Calculated properties

Q: What does DFT-PBEsol give for a neutral copper vacancy (V_{Cu}) (next to 11 Cu and 1 Sb) in copper antimonide Cu8Sb in #139 (27-atom cell, Cu-rich)?
A: The ΔEf is 1.04 eV.

Task: estimate the PET-MAD-S 1.6 (machine-learned potential) result for a neutral Sr interstitial in Sr4Bi2Sb in I-42d (28-atom cell, from the pure elements).
Answer: ΔEf 0.00 eV